formula  space group  case  method  remark  result
KNaH2  P4/mmm  +3% shear strain between [110] and [001]  RPBE+D3  without LO-TO splitting  highest Γ-point phonon frequency 760 cm-1
ordered Cd0.6Hg0.2Mg0.1Zn0.1Te  Pm, #6  -1% biaxial strain parallel to (001)  DFT (PBE)  -  average volume per atom 35 Å^3/atom
RhCoPt2  C2/m, #12  -  DFT (PBEsol)  -  average volume per atom 14 Å^3/atom
ordered PbS0.5Se0.5  R-3m, #166  -  DFT (PBEsol)  -  length of lattice vector a 4.243 Å; c lattice constant 41.57 Å; density 8.075 g/cm^3; mean nearest-neighbour (NN) spacing 2.990 Å
Ti7IrSi8  Pm  -  MACE-MPA-0 (machine-learned potential)  -  formation energy from the elements -0.7 eV/atom
Ag2CuSn  P21/m, #11  +4.5% (100) biaxial strain, out-of-plane dimension fixed  LAK  doubtful: it includes the strain energy of another functional's geometry  E(ε) − E(0) -96.96 meV atom⁻¹
LaSi6  Cmcm, #63  -  DFT (PBE)  -  average volume per atom 19 Å^3/atom
Si7C3  Imm2, #44  under an applied pressure of 16 GPa  DFT (r2SCAN)  -  N(E) within ~0.2 eV of E_F 0.253 states/eV per atom
ordered HfSi0.5Ge0.5  C2/m, #12  same cell size and shape as Ti2SiGe  DFT (r2SCAN)  -  N(E) within ~0.2 eV of E_F 0.280 states/eV per atom; avg. Fermi velocity v_F 6.297 10⁵ m/s
CoNiGe2Si2  R-3m, #166  -  DFT (PBE)  -  theoretical energy gap 0.0 eV
Lu2Ge2O7  Fd-3m, #227  same cell size and shape as Lu2Zr2O7  MACE-MPA-0 (machine-learned potential)  -  compression modulus 80 GPa
Li2VNbO6  P4/m, #83  same cell size and shape as Li2TaNbO6  DFT (PBEsol)  -  theoretical direct band gap 0.765 eV
K3Cl2Br  P-6m2  -  MACE-MPA-0 (machine-learned potential)  -  lowest zone-center optical phonon frequency (negative if imaginary) 53.11 cm-1
SrAu4CTe  R3m, #160  -  PW91  -  N(E) within ~0.2 eV of E_F 0.644 states/eV per atom
ordered PbHf0.5Ti0.5O3  P4mm, #99  -  DFT (r2SCAN)  without LO-TO splitting  highest Γ-point phonon frequency 778 cm-1
GeP  -  ultrathin sheet, under an in-plane biaxial strain of -1.2%  HSE06@PBE  -  theoretical direct band gap 2.410 eV